First-principles data

| crystal | symmetry | case | theory | result |
|---|---|---|---|---|
| WMoO4 | P-6m2 | - | PBEsol | calculated bandgap 0.45 eV |
| MnS | Cmc21 | -1.5% uniaxial strain along [100] | MACE-MPA-0 (machine-learned potential) | E_strained − E_unstrained 0.398 meV atom⁻¹; tension-positive uniaxial stress -0.368 GPa |
| ordered AlAs0.5Sb0.5 | Cm | Cm ordering, 44% unlike pairs | MACE-MPA-0 (machine-learned potential) | cell volume per atom 26.4 A^3/atom |
| GaY5N6 | Amm2 | - | PBEsol | conduction-band effective mass 0.30 m_0 |